DFT results

DFT (PBEsol) run on rhombohedral NiCoMo₂Si₂ (R3m, #160), Sb atom occupying a Si lattice site (4-fold site), 1 out of 8 finished: energy of substitution = 0.98 eV
DFT (PBEsol) run on B2 MnPd (Pm-3m), In substituting for Pd, 1 in 16 (remark: not the ground state; doubtful) finished: energy of substitution = 0.73 eV
r2SCAN+D3(BJ)-ATM run on rhombohedral IrCa₄O₆ (R3̄c, #167), F atom occupying an O lattice site, 1 out of 24 (remark: doubtful: it includes the strain energy of another functional's geometry) finished: energy of substitution = -1.15 eV
DFT (PBEsol) run on monoclinic Al₆CuNi₃Pt₂ (Cm, #8), Au atom occupying a Pt lattice site (next to 8 Al, 1 Cu, 4 Ni and 1 Pt), 1 out of 6 finished: energy of substitution = 1.48 eV
hybrid DFT (HSE06) run on monoclinic Al₄Au₈Ca (C2/m, #12), Ge atom occupying an Al lattice site, 1 out of 8 finished: energy of substitution = 1.30 eV
r2SCAN+rVV10 run on tetragonal Ga₂Pt₄FeMn (P4/mmm, #123), Os atom occupying a Fe lattice site, 1 out of 4 (remark: doubtful: it includes the strain energy of another functional's geometry) finished: energy of substitution = 1.67 eV
DFT (r2SCAN) run on 3R-silver aluminate, Rh atom occupying an Al lattice site, 1 out of 13 finished: energy of substitution = 5.82 eV
PET-MAD-S 1.6 (machine-learned potential) run on stannite-type copper cadmium tin selenide, Hf atom occupying a Sn lattice site, 1 out of 4 finished: energy of substitution = -2.15 eV
r2SCAN+SOC run on orthorhombic Sn₃Ag₇Au₂ (Amm2, #38), Ga atom occupying a Sn lattice site (next to 6 Ag and 6 Sn), 1 out of 9 (remark: doubtful: it includes the strain energy of another functional's geometry) finished: energy of substitution = -0.45 eV
DFT (LDA) run on PtPdTe2Se2 (P21/c), Cl substituting for Se, 1 in 8 (remark: doubtful: it includes the strain energy of another functional's geometry) finished: energy of substitution = -0.26 eV
DFT (LDA) run on trigonal SnHf₂SSe₅ (P3m1, #156), Zr atom occupying a Sn lattice site, 1 out of 4 (remark: doubtful: it includes the strain energy of another functional's geometry) finished: energy of substitution = -2.39 eV
BLYP run on hexagonal Sc₄C₂SSe (P6̄m2, #187), P atom occupying a C lattice site, 1 out of 8 (remark: doubtful: it includes the strain energy of another functional's geometry) finished: energy of substitution = -0.94 eV